Calculated properties

At the DFT (PBEsol) level, Rh4CoNi5 (space group C2/m, no. 12) shows a cell volume per atom of 11.8 Å3/atom. At the DFT (PBEsol) level, Sc8CoAu5Cu2 (space group I4/mmm) shows a cell volume per atom of 17.8 Å3/atom.